DFT results

We ran r2SCAN+rVV10 on the reaction GaCl3(g) → GaCl2* + Cl* (dissociative adsorption; GaCl2 goes to the Ge atom and Cl to the Si atom) at neighbouring atoms of two dimers in one row (bare Si and bare Ge) on hydrogen-passivated (2×1) reconstruction of the silicon (001) surface, outside the reaction site (2.36 nm² cell) (remark: this method missed its lab check on barriers; a lower path may exist; no saddle was found) and found that its activation barrier from the start of the path is 0.00 eV.

When the reaction Si-H* + HfCl4 → Si-HfCl3* + HCl on H/Si(100)-(2×1) at one H per dimer atom (1.18 nm² cell) is calculated with r2SCAN+rVV10 (remark: this method missed its lab check on barriers), the reaction barrier from the adsorbed state is 1.70 eV and the energy of the transition state with respect to the separated reactants is 1.24 eV.

We ran rev-vdW-DF2//r2SCAN+rVV10 on the reaction O-H* + O-AlCl2* → (O)2AlCl* + HCl (later ligand exchange; following O-H* + AlCl3 → O-AlCl2* + HCl; the grafted Al is bonded to one O and one OH of the surface) on α-cristobalite SiO2(101) with 4.9 single silanols per nm² (1.63 nm² cell) (remark: r2SCAN+rVV10 missed its lab check on barriers; a lower path may exist) and found that its forward reaction barrier, Ea,fwd is 1.17 eV, its reverse activation energy from the adsorbed products is 0.02 eV and its ΔE‡_overall, largest rise from any state to a subsequent one, desorption step included is 1.36 eV.

When the reaction N-H* + SiH(NMe2)3 → N-SiH(NMe2)2* + HNMe2 (first ligand exchange) on β-Si3N4(0001) with mixed NH2 (6.0 per nm²) and NH (6.0 per nm²) termination (1.50 nm² cell) is calculated with rev-vdW-DF2//r2SCAN+rVV10 (remark: r2SCAN+rVV10 missed its lab check on barriers), the energy barrier measured from the adsorbed state is 1.45 eV, the ETS − E(separated reactants) is 0.91 eV, the reverse activation energy from the adsorbed products is 1.65 eV and the ΔE‡_overall, largest rise from any state to a subsequent one, desorption step included is 1.45 eV.